Simulation summary

crystal, system, theory, remark, "Rh–F distance in the transition state, breaking bond [Å]", "ν_imag of the transition state (magnitude, slab frozen) [cm⁻¹]", net QTAIM charge on the adsorbate in the transition state [e], ΔE_ZPE‡ for the forward reaction [eV]
the reaction RhF6* → RhF5* + F* on Al/Rh-terminated RhAl(110) precovered with 15.8 Rh per nm², 1.01 nm² cell, rev-vdW-DF2, the surface itself rearranges, 2.33, 59, -1.68, -0.04